Simulation summary

C₉H₇FO₂S in P1̄, No. 2 was studied in r²SCAN+rVV10, where its electron density of states mass equals 7.1 m_e, its effective density of conduction states at 300 K equals 4.8e+20 per cm³, its distance to the next conduction band equals 0.03 eV, its hole mass equals 5.0 m_e, its hole density of states mass equals 4.9 m_e and its effective density of valence states at 300 K equals 2.7e+20 per cm³.

BaK₄P₂S₈ in Ibam, No. 72 was studied in r²SCAN+rVV10, where its electron density of states mass equals 3.1 m_e, its effective density of conduction states at 300 K equals 1.4e+20 per cm³, its distance to the next conduction band equals 0.01 eV, its hole mass equals 3.3 m_e, its hole density of states mass equals 6.5 m_e and its effective density of valence states at 300 K equals 4.1e+20 per cm³.

Within r²SCAN+rVV10, Cs3CeHo2Te6 in C2/m is found to have an electron density of states mass of 3.9 m_e, an effective density of conduction states at 300 K of 2e+20 per cm³, a distance to the next conduction band of its spin of 0.00 eV, a hole density of states mass of 18 m_e, an effective density of valence states at 300 K of 1.9e+21 per cm³ and a distance to the next valence band of its spin of 0.69 eV.

MnV(P2O7)2 in P1 was studied in r²SCAN+U, where its electron density of states mass equals 5.4 m_e, its effective density of conduction states at 300 K equals 3.1e+20 per cm³, its distance to the next conduction band of its spin equals 0.08 eV, its distance to the conduction bottom of the other spin equals 0.07 eV, its hole mass equals 10 m_e and its hole density of states mass equals 7.8 m_e.

Within r²SCAN+rVV10, Na₂PaTe₄Tl in P2/m, No. 10 is found to have an electron density of states mass of 10 m_e, an effective density of conduction states at 300 K of 8.5e+20 per cm³, a distance to the next conduction band of 0.03 eV, a hole mass of 0.81 m_e, a hole density of states mass of 1.1 m_e and an effective density of valence states at 300 K of 2.9e+19 per cm³.

NiO₆Sb₂ in P321, No. 150 was studied in r²SCAN+U, where its electron density of states mass equals 0.19 m_e, its effective density of conduction states at 300 K equals 2.1e+18 per cm³, its distance to the next conduction band of its spin equals 3.06 eV, its distance to the conduction bottom of the other spin equals 0.02 eV, its hole mass equals 11 m_e and its hole density of states mass equals 9.1 m_e.

CaO₁₀P₂V₂ in Fdd2, No. 43 was studied in r²SCAN+U, where its electron density of states mass equals 8.8 m_e, its effective density of conduction states at 300 K equals 6.6e+20 per cm³, its distance to the next conduction band of its spin equals 0.00 eV, its distance to the conduction bottom of the other spin equals 0.84 eV, its hole mass equals 7.0 m_e and its hole density of states mass equals 4.5 m_e.

K2Ac2RhO7 in R-3c was studied in r²SCAN, where its electron density of states mass equals 8.6 m_e, its effective density of conduction states at 300 K equals 6.4e+20 per cm³, its distance to the next conduction band of its spin equals 0.00 eV, its hole mass equals 3.6 m_e, its hole density of states mass equals 3.8 m_e and its effective density of valence states at 300 K equals 1.9e+20 per cm³.

BaO₆TaV in P3, No. 143 was studied in r²SCAN, where its electron density of states mass equals 15 m_e, its effective density of conduction states at 300 K equals 1.4e+21 per cm³, its distance to the next conduction band equals 0.03 eV, its hole mass equals 2.5 m_e, its hole density of states mass equals 2.4 m_e and its effective density of valence states at 300 K equals 9.1e+19 per cm³.

Within r²SCAN, Sr2Zn7F18 in P-1 is found to have an electron density of states mass of 0.49 m_e, an effective density of conduction states at 300 K of 8.7e+18 per cm³, a distance to the next conduction band of 2.79 eV, a hole mass of 9.4 m_e, a hole density of states mass of 17 m_e and an effective density of valence states at 300 K of 1.8e+21 per cm³.

Within r²SCAN, BaSiB2Se6 in P1 is found to have an electron density of states mass of 0.78 m_e, an effective density of conduction states at 300 K of 1.7e+19 per cm³, a distance to the next conduction band of 0.32 eV, a hole mass of 1.6 m_e, a hole density of states mass of 5.1 m_e and an effective density of valence states at 300 K of 2.9e+20 per cm³.

AuClCs₂Hg in P4/nmm, No. 129 was studied in r²SCAN+rVV10, where its electron density of states mass equals 1.3 m_e, its effective density of conduction states at 300 K equals 3.6e+19 per cm³, its distance to the next conduction band equals 1.30 eV, its hole mass equals 0.20 m_e, its hole density of states mass equals 0.50 m_e and its effective density of valence states at 300 K equals 8.9e+18 per cm³.

Within r²SCAN, RbNaY2F8 in Pmmm is found to have an electron density of states mass of 0.64 m_e, an effective density of conduction states at 300 K of 1.3e+19 per cm³, a distance to the next conduction band of 0.50 eV, a hole mass of 3.7 m_e, a hole density of states mass of 5.1 m_e and an effective density of valence states at 300 K of 2.9e+20 per cm³.

Within r²SCAN, AlCdGd₃S₇ in P6₃, No. 173 is found to have an electron density of states mass of 23 m_e, an effective density of conduction states at 300 K of 2.7e+21 per cm³, a distance to the next conduction band of its spin of 0.00 eV, a hole mass of 2.1 m_e, a hole density of states mass of 4.5 m_e and an effective density of valence states at 300 K of 2.4e+20 per cm³.

Within r²SCAN+rVV10, C₁₆H₁₀N₄ in C2, No. 5 is found to have an electron density of states mass of 4.7 m_e, an effective density of conduction states at 300 K of 2.6e+20 per cm³, a distance to the next conduction band of 0.60 eV, a hole mass of 3.9 m_e, a hole density of states mass of 3.1 m_e and an effective density of valence states at 300 K of 1.4e+20 per cm³.

Within r²SCAN, B₂C₂Mg in Pnnm, No. 58 is found to have an electron density of states mass of 1.6 m_e, an effective density of conduction states at 300 K of 5.2e+19 per cm³, a distance to the next conduction band of 0.15 eV, a hole mass of 0.88 m_e, a hole density of states mass of 0.96 m_e and an effective density of valence states at 300 K of 2.4e+19 per cm³.

O₆Se₂Zr in P3̄m1, No. 164 was studied in r²SCAN+rVV10, where its electron density of states mass equals 2.4 m_e, its effective density of conduction states at 300 K equals 9.3e+19 per cm³, its distance to the next conduction band equals 0.00 eV, its hole mass equals 2.2 m_e, its hole density of states mass equals 2.3 m_e and its effective density of valence states at 300 K equals 8.8e+19 per cm³.

Within r²SCAN+U, KMn2O(HPO4)(PO4) in P21/m is found to have an electron density of states mass of 1.3 m_e, an effective density of conduction states at 300 K of 3.8e+19 per cm³, a distance to the next conduction band of its spin of 0.29 eV, a distance to the conduction bottom of the other spin of 2.43 eV, a hole mass of 2.6 m_e and a hole density of states mass of 3.3 m_e.

Within r²SCAN+rVV10, BrF₂GeTl in P2₁/m, No. 11 is found to have an electron density of states mass of 1.4 m_e, an effective density of conduction states at 300 K of 4.3e+19 per cm³, a distance to the next conduction band of 0.31 eV, a hole mass of 0.87 m_e, a hole density of states mass of 0.97 m_e and an effective density of valence states at 300 K of 2.4e+19 per cm³.

FOV in P2/m, No. 10 was studied in r²SCAN+U, where its electron density of states mass equals 1.7 m_e, its effective density of conduction states at 300 K equals 5.6e+19 per cm³, its distance to the next conduction band of its spin equals 0.03 eV, its distance to the conduction bottom of the other spin equals 1.22 eV, its hole mass equals 1.7 m_e and its hole density of states mass equals 1.1 m_e.

Lu₃O₇Ta in Pnma, No. 62 was studied in r²SCAN, where its electron density of states mass equals 9.1 m_e, its effective density of conduction states at 300 K equals 6.9e+20 per cm³, its distance to the next conduction band equals 0.00 eV, its hole mass equals 2.3 m_e, its hole density of states mass equals 4.0 m_e and its effective density of valence states at 300 K equals 2e+20 per cm³.

Within r²SCAN+rVV10, AgBr₅Hg₂ in Cm, No. 8 is found to have an electron density of states mass of 0.38 m_e, an effective density of conduction states at 300 K of 5.9e+18 per cm³, a distance to the next conduction band of 1.00 eV, a hole mass of 1.3 m_e, a hole density of states mass of 2.5 m_e and an effective density of valence states at 300 K of 9.8e+19 per cm³.

F₆KNaPb in P3̄1c, No. 163 was studied in r²SCAN, where its electron density of states mass equals 1.2 m_e, its effective density of conduction states at 300 K equals 3.5e+19 per cm³, its distance to the next conduction band equals 0.20 eV, its hole mass equals 48 m_e, its hole density of states mass equals 38 m_e and its effective density of valence states at 300 K equals 5.9e+21 per cm³.

Within r²SCAN+U, FrMnFeF6 in Imma is found to have an electron density of states mass of 8.0 m_e, an effective density of conduction states at 300 K of 5.7e+20 per cm³, a distance to the next conduction band of its spin of 0.01 eV, a distance to the conduction bottom of the other spin of 2.64 eV, a hole mass of 2.5 m_e and a hole density of states mass of 1.9 m_e.